Computed values

r2SCAN on HSE06 geometries run on wurtzite gallium(III) nitride (P6₃mc, no. 186), Mn–vacancy complex (Mn_Ga–V_Ga), charge -2, spin 3/2, about Cs symmetry, nucleus: Ga with 4 N at 1.94 to 1.95 Å, 3.2 Å from the atom with the most spin, mean of 2 alike, the higher in isotropic coupling's size of 2 such (remark: may be spin-contaminated; the isotropic part lacks core polarization; in a test radical the isotropic part was over 25% off the all-electron value) finished: A_iso(⁶⁹Ga) = 19.5 MHz, ⁶⁹Ga anisotropic hyperfine parameter b (A∥ = a + 2b) = 1.44 MHz
r2SCAN on HSE06 geometries run on β-gallium(III) oxide (C2/m, no. 12), Fe–Li complex (Fe_Ga–Li_Ga), charge 0, spin 5/2, on the Ga site with 4 O at a mean 1.84 Å and the Ga site with 6 O at a mean 2.00 Å, about C1 symmetry, nucleus: Ga with 6 O at 1.92 to 2.09 Å, 5.61 Å from the atom with the most spin (remark: the isotropic part lacks core polarization; in a test radical the isotropic part was over 25% off the all-electron value) finished: A_iso(⁶⁹Ga) = -12.5 MHz, ⁶⁹Ga anisotropic hyperfine parameter b (A∥ = a + 2b) = -0.21 MHz